Simulation summary

HSE06+D3 gives SbSiSe3 (P-31m) a theoretical smallest valence-to-conduction band separation at the same k-point of 0.79 eV, a calculated density of 5.17 g/cm3 and an energy relative to competing phases of 37 meV atom⁻¹. an independent-particle absorption spectrum (r2SCAN+rVV10, shifted to HSE06's gap) predicts that Dy6H8S5 (R-3m) (remark: 4f levels left out) has a theoretical absorption onset relative to the band gap of 0.25 eV, a Δn at 589 nm of 0.217 and a RI at 589 nm of 2.82. HSE06 with spin-orbit coupling predicts that TeSe3 (P3121) has a ΔE_g (smallest vertical gap minus band gap, HSE06 with SOC) of 0.08 eV and a HSE06 band gap reduction due to spin-orbit coupling of 0.05 eV. r2SCAN with spin-orbit coupling predicts that SrCa2Hf2O7 (Cmc21) has a r2SCAN VBM valley splitting of 10 meV. HSEsol predicts that LiAl3GeSb2 (Imm2) has a magnetization M of 0.0 Bohr magnetons per atom. r2SCAN+rVV10, with independent particles gives Ta2ReMn (Fm-3m) an extinction coefficient κ of the film at a wavelength of 365 nm of 3.50 and a film refractive index at 365 nm of 3.42. DFT (r2SCAN) gives the (102) face of Ag2BeSiTe4 (I-4) an E_surf of 0.4 J/m^2. DFT (r2SCAN) gives HgZnTe2 (R3m) (temperature: 300) a lattice thermal conductivity along the c axis at 300 K (BTE, r2SCAN) of 1.30 W/(m·K). PBEsol, with HSE06's band energies gives tungsten sulfide selenide (R3m) (carriers: holes) an acoustic scattering fraction of the p-type resistivity ρ_ac/ρ (nearest 5%) of 60 % and a hole DOS effective mass from the HSE06 band structure of 0.59 m₀. r2SCAN+rVV10 gives Ga3AlSb2As2 (P-4m2) a G of 39 GPa and an elastic modulus of 98 GPa. DFT (r2SCAN) gives nickel digermanide (Fm-3m) a G of 36 GPa and an elastic modulus of 99 GPa. r2SCAN+U gives Sr2CoTeO6 (P21/c) a magnetization M of 0.0 Bohr magnetons per atom. DD-RSH-CAM with spin-orbit coupling gives BIT (Pc) a theoretical difference between the lowest direct and fundamental band gaps (E_dir − E_g) in DD-RSH-CAM of 0.24 eV. r2SCAN, quasi-harmonic to first order predicts that tricalcium borate (R-3c) has an average linear CTE at 300 K (r2SCAN) of 15.9 ppm/°C, an α_a (300 K, r2SCAN) of 6.6 ppm/°C, a linear thermal expansion coefficient along the b axis at 300 K (r2SCAN) of 6.6 ppm/°C and a c-axis CTE at 300 K (r2SCAN) of 34.5 ppm/°C. DFT (r2SCAN) predicts that ZnAlRhO4 (Imma) has a calculated density of 6.03 g/cm3, an energy relative to competing phases of -6 meV atom⁻¹ and an atomization energy per atom of 5.15 eV/atom. G0W0 from r2SCAN gives Cu3Zn2Ga (Pmma) (start: r²SCAN) a G0W0 quasiparticle lifetime of electrons 2 eV above the Fermi level of 19.4 fs, a G₀W₀ IMFP for 2 eV electrons of 17.6 nm, a quasihole lifetime at 2 eV from one-shot GW of 17.0 fs, a hole IMFP at 2 eV (G0W0) of 9.9 nm and a G₀W₀ IMFP for 5 eV electrons of 4.3 nm. r2SCAN+rVV10 gives PbSbTe (P3m1) a volume of 33 Å³/atom. Boltzmann equation in r2SCAN predicts that Cu2ZnGeO4 (P2/m) (temperature: 300) has a mean κ_lat at T = 300 K obtained by solving the phonon Boltzmann equation with r2SCAN force constants of 13.54 W/(m·K), a lowest directional κ_L at 300 K (r2SCAN) of 8.28 W/(m·K), a r2SCAN anisotropy ratio (max/min) of the lattice thermal conductivity κ_L at 300 K of 2.5, an average frequency-normalised phonon broadening at 300 K at the r2SCAN level of 1.9 % and a wave-like tunneling fraction of the lattice thermal conductivity at 300 K from the Boltzmann transport equation with r2SCAN of 2.00 %. Boltzmann equation in r2SCAN predicts that ThH2S (Pmmn) has a wave-like tunneling fraction of the lattice thermal conductivity at 300 K from the Boltzmann transport equation with r2SCAN of 0.51 %, a κ_L anisotropy (max/min) at 300 K from the r²SCAN phonon BTE of 2.28, a smallest principal value of the lattice thermal conductivity tensor at 300 K from the Boltzmann transport equation with r²SCAN of 8.60 W/(m·K), a mean ratio of phonon line width to phonon frequency at 300 K (DFT-BTE, r2SCAN) of 1.26 % and an average lattice thermal conductivity at 300 K (r2SCAN) of 14.2 W/(m·K). DFT (r2SCAN) predicts that Nd2NiRh3Ge4 (P-4m2) has a volume of 18 Å³/atom. Boltzmann equation in PET-OMat, on a structure that the potential relaxed and DFT didn't gives dimolybdenum trioxide (R-3c) (temperature: 300, grain: 20) a MLIP-BTE fraction of phonon thermal conductivity arising from intermode tunneling at 300 K of 0.67 %, a proportion of heat-carrying phonon scattering due to 4-phonon interactions at 300 K (Peierls-Boltzmann equation, machine-learning force field) of 2.0 %, a Λ at κ_cum/κ_L = 0.5 (MLP-based phonon BTE, 300 K) of 176.7 nm, an a-axis lattice thermal conductivity at 300 K (BTE, machine-learned potential) of 34.13 W/(m·K), a lattice thermal conductivity along the b axis at 300 K from the Boltzmann transport equation with a machine-learning potential of 34.13 W/(m·K) and a c-axis lattice thermal conductivity at 300 K from the Boltzmann transport equation with a machine-learned potential of 34.25 W/(m·K). DFT (r2SCAN) predicts that the (100) face of Dy3PbC (Pm-3m) has an E_surf of 1.0 J/m^2. a photodiode's simulation (drift-diffusion from r2SCAN and HSE06, with an input set by hand) gives LaGa3O6 (C2/c) (wavelength: 213, thickness: 1200, diameter: 40, bias: 3, gap: HSE06, bands: semilocal, electron mobility: 122) (remark: with an input set by hand) a photodiode f_3dB of 13.54 GHz, a photodiode quantum efficiency (QE) at 213 nm of 100 %, a bandwidth-efficiency product of 13.54 GHz and a saturation current density J_sat of 2168.2 A/cm². DFT (r2SCAN) predicts that Cs3MgTiBr9 (P6322) has a magnetization M of 0.0 Bohr magnetons per atom.